Crystal  Case  Method  Remark  Donor level (+/0) above Ev [eV]  ∂(ε(+1/0) − E_VBM)/∂P [meV/GPa]  Pressure dependence of the (+1/0) level depth below EC, d(EC − ET)/dP [meV/GPa]
corundum (Al2O3)  N_O–Zr_Al pair, minimum-energy configuration at every charge state  DFT (r2SCAN)  its two charges lie on unlike sites or axes; not checked against measurements  1.41  -2  52